DFT results

DFT-r2SCAN gives HfZrMg10 (C2/m) a crystal density of 3.219 g/cm3, a mean NN distance of 3.052 angstrom, an average nearest-neighbor distance around Hf (CN = 12) of 3.144 angstrom and an average nearest-neighbor distance around Zr (CN = 12) of 3.149 angstrom.